| compound | system | method | remark | O 1s binding energy shift without final-state effects, relative to the O average in the defect-free film [eV] | O 1s binding energy shift in the initial-state approximation, relative to the same atom without the defect [eV] |
|---|---|---|---|---|---|
| a-GaZnO (Ga:Zn = 5:1) | O atom (bonded to 2 Ga and 1 Zn; 3.36 Å from the defect) at an O vacancy holding one H (charge -1; as H on metal; the missing O was bonded to 3 Ga; nearest metals Ga at 1.6 Å, Ga at 2.1 Å, Ga at 2.2 Å, Zn at 3.2 Å and Ga at 3.6 Å) | r2SCAN | not checked against measurements; a learned potential made the glass; metals trap two of the electrons; without the cell's charged background, about 0.2 eV higher per unit of positive charge; with the core hole its sign may differ | -0.35 | -0.32 |
| a-GaZnO (Ga:Zn = 1:5) | O atom (bonded to 1 Ga and 2 Zn; 3.54 Å from the defect) at an O vacancy (charge 0; the missing O was bonded to 4 Zn; nearest metals Zn at 1.6 Å, Zn at 1.7 Å, Zn at 1.9 Å, Zn at 2.4 Å and Zn at 3.1 Å) | r2SCAN | not checked against measurements; a learned potential made the glass; with the core hole its sign may differ | -0.45 | -0.10 |
| amorphous InGaZnO_x (In/Ga/Zn molar ratio 2/3/1) | O atom (bonded to 2 In and 1 Ga; 3.95 Å from the defect) at an O vacancy (charge +2; the missing O was bonded to 1 In and 2 Ga; nearest metals Ga at 1.9 Å, In at 2.0 Å, Ga at 2.2 Å, In at 2.9 Å and Ga at 3.6 Å) | r2SCAN | not checked against measurements; a learned potential made the glass; includes a lasting rearrangement of the glass; without the cell's charged background, about 0.2 eV higher per unit of positive charge; with the core hole its sign may differ | -0.13 | -0.08 |
| a-InZnO (In:Zn = 5:1) | O atom (bonded to 3 In and 1 Zn; 3.22 Å from the defect) at an O vacancy (charge 0; the missing O was bonded to 3 In; nearest metals In at 1.6 Å, In at 1.7 Å, In at 2.0 Å and In at 3.8 Å) | r2SCAN | not checked against measurements; a learned potential made the glass; with the core hole its sign may differ | 0.20 | -0.09 |
| a-InGaO (In:Ga = 1:2) | O atom (bonded to 2 In and 1 Ga; 3.76 Å from the defect) at interstitial H (charge -1; as H on metal; nearest metals Ga at 1.8 Å, In at 2.1 Å, In at 2.4 Å, In at 3.3 Å and Ga at 3.5 Å) | r2SCAN | not checked against measurements; a learned potential made the glass; usually not the lowest form at this charge; includes a lasting rearrangement of the glass; without the cell's charged background, about 0.2 eV higher per unit of positive charge; with the core hole its sign may differ | -0.42 | -0.38 |
| amorphous InGaZnO_x (In/Ga/Zn molar ratio 1/3/6) | O atom (bonded to 4 Zn; to 1 In and 3 Zn without the defect; 3.14 Å from the defect) at interstitial H (charge -1; as a hydroxyl; nearest metals Ga at 2.5 Å, Zn at 2.7 Å, Ga at 2.8 Å, Zn at 2.9 Å and In at 2.9 Å) | r2SCAN | not checked against measurements; a learned potential made the glass; metals trap two of the electrons, and in HSE06 such forms are almost never as stable as charge +1; includes a lasting rearrangement of the glass; without the cell's charged background, about 0.2 eV higher per unit of positive charge; with the core hole its sign may differ | -0.01 | 0.58 |
| a-InGaO (In:Ga = 2:1) | O atom (bonded to 2 In and 1 Ga; 3.61 Å from the defect) at interstitial H (charge -1; as H on metal; nearest metals In at 1.9 Å, In at 2.0 Å, In at 2.3 Å, Ga at 3.2 Å and In at 3.3 Å) | r2SCAN | not checked against measurements; a learned potential made the glass; usually not the lowest form at this charge; without the cell's charged background, about 0.2 eV higher per unit of positive charge; with the core hole its sign may differ | -0.31 | -0.11 |
| a-InGaZnO₄ | O atom (bonded to 4 Zn; 2.86 Å from the defect) at an O vacancy with one H 4.0 Å away (charge -1; as H on metal; the missing O was bonded to 1 In, 1 Ga and 1 Zn; the metals nearest to the vacant site are Ga at 1.4 Å, In at 1.7 Å, Zn at 2.2 Å, Zn at 3.3 Å and In at 3.5 Å) | r2SCAN | not checked against measurements; a learned potential made the glass; metals trap two of the electrons, and in HSE06 such forms are almost never as stable as charge +1; without the cell's charged background, about 0.2 eV higher per unit of positive charge; with the core hole its sign may differ | 0.24 | 0.45 |